First-principles data

## reaction Ru(EtCp)(dmpd)* → Ru(cyclo[C(CHCH3)CHCHCHCH])(dmpd)* + H* on Ru(0001) precovered with 0.6 (EtCp) per nm², 1.59 nm² cell, dmpd: 2,4-dimethylpentadienyl
harmonic transition-state theory on r2SCAN+rVV10//rev-vdW-DF2 results
remark: the same calculation in rev-vdW-DF2 missed its lab check on clean surfaces' barriers; any barrier to entering the layer is left out; may be too fast, as any rise to the separated fragments isn't counted
log10 of the reaction probability per collision from the gas (300 °C, if the layer doesn't block it): 0.0

## reaction Cu(acac)2* → Cu(CH3C(O)CHC(CH2)O)(acac)* + H* on Al-terminated θ-CuAl2(001) precovered with 21.9 Cu per nm², 1.83 nm² cell, acac: acetylacetonate
harmonic transition-state theory on optB88-vdW//rev-vdW-DF2 results
remark: the same calculation in rev-vdW-DF2 missed its lab check on clean surfaces' barriers; counts from the reactant's rearranged layer; the top may be too high, as its layer is in a higher form than the reactant's; the layer is metastable; may be too fast, as any rise to the separated fragments isn't counted
log10 of the reaction probability per collision from the gas (300 °C): 0.0

## reaction AlH3(N(CH3)3)* → AlH2(N(CH3)3)* + H* on Ir(111) precovered with 11.6 Al per nm², simulation cell of 1.03 nm² in the surface plane
harmonic transition-state theory on RPBE//rev-vdW-DF2 results
remark: the surface itself rearranges; the search may have missed a lower arrangement of the layer; no saddle, as the path falls straight to the products; may be too fast, as any rise to the separated fragments isn't counted
log10 of the reaction probability per collision from the gas (300 °C): -0.5

## Rh(CH2CHCH2)3(ads) → Rh(CH2CHCH2)2(CH2CHCH)(ads) + H(ads) on Rh(111) at a H precoverage of 12.7 nm⁻², simulation cell of 1.57 nm² in the surface plane
harmonic transition-state theory on rev-vdW-DF2 results
remark: this method missed its lab check on clean surfaces' barriers; any barrier to entering the layer is left out; may be too fast, as any rise to the separated fragments isn't counted
log10 of the reaction probability per collision from the gas (300 °C, if the layer doesn't block it): -0.1

## the reaction N2H4* → 2 NH2* on Mo(110) precovered with 8.0 O per nm², 1.12 nm² cell
harmonic transition-state theory on RPBE//rev-vdW-DF2 results
remark: any barrier to entering the layer is left out
log10 of the reaction probability per collision from the gas (300 °C, if the layer doesn't block it): -2.6

## reaction HBr* → Br* + H* on Si-terminated C54-TiSi2(111) precovered with 8.8 Br per nm², simulation cell of 1.36 nm² in the surface plane
harmonic transition-state theory on optB88-vdW//rev-vdW-DF2 results
remark: the same calculation in rev-vdW-DF2 missed its lab check on clean surfaces' barriers; the layer has a lower arrangement that the search missed; the surface itself rearranges; the layer rearranges into a higher form than its reference, and a lower one may exist; the search may have missed a lower arrangement of the layer; may include a further rebuilding of the surface; the layer is metastable
log10 of the reaction probability per collision from the gas (300 °C, if the layer doesn't block it): -7.4

## reaction SiH3N(CH3)2* → N(CH3)2* + SiH3* on Si-terminated IrSi(011) (axes b < a < c) precovered with 3.8 PF3 per nm², simulation cell of 1.57 nm² in the surface plane
harmonic transition-state theory on RPBE//rev-vdW-DF2 results
remark: only an estimate, as no saddle converged; may be too fast, as any rise to the separated fragments isn't counted
log10 of the reaction probability per collision from the gas (300 °C, if the layer doesn't block it): -24.0

## the reaction HCN* → CH* + N* on Si-terminated tetragonal MoSi2(112) precovered with 16.9 Si per nm², 1.24 nm² cell
harmonic transition-state theory on RPBE//rev-vdW-DF2 results
remark: the layer has a lower arrangement that the search missed; the barrier may be too high, as the path starts above the reactants' lowest state; the surface itself rearranges; counts from the reactant's rearranged layer; the top may be too high, as its layer is in a higher form than the reactant's
log10 of the reaction probability per collision from the gas (300 °C): -4.8

## the reaction AlFI2* → AlI2* + F* on Al/Rh-terminated RhAl(110)
harmonic transition-state theory on optB88-vdW//rev-vdW-DF2 results
remark: the same calculation in rev-vdW-DF2 missed its lab check on barriers; only an estimate, as no saddle converged
log10 of the reaction probability per collision from the gas (300 °C): 0.0

## dissociation of adsorbed CH3Cl to adsorbed CH3 and Cl on Sc/Si-terminated ScSi(010) (unit cell with c < a < b)
harmonic transition-state theory on rev-vdW-DF2 results
remark: this method missed its lab check on barriers
log10 of the reaction probability per collision from the gas (300 °C): 0.0